| crystal | case | functional | ¹⁷O quadrupole coupling constant [MHz] | integrated spin magnetization in the atom's Voronoi volume [electrons] |
|---|---|---|---|---|
| baddeleyite-type hafnium dioxide | S atom occupying an O lattice site paired with a W atom occupying a Hf lattice site, charge -1, spin 3/2, on the O site with 3 Hf at a mean 2.08 Å, about C1 symmetry, nucleus: O with 2 Hf at 1.99 to 2.11 Å and 1 W at 2.02 Å, 2.02 Å from the atom with the most spin | r2SCAN on HSE06 geometries | -1.35 | 0.119 |